Computed values

Al(N(CH3)2)Br adsorbed on Al-terminated D023-ZrAl3(110) was studied in rev-vdW-DF2, where its shortest adsorbate-to-substrate Al–Zr bond distance equals 2.74 Å, its shortest Al_ads–Al_surf distance equals 2.80 Å, its shortest adsorbate-to-substrate N–Al bond distance equals 2.03 Å, its d(Al–Br) in the adsorbate equals 2.33 Å, its d(Al–N) in the adsorbate equals 1.96 Å and its d(C–N) in the adsorbate equals 1.48 Å.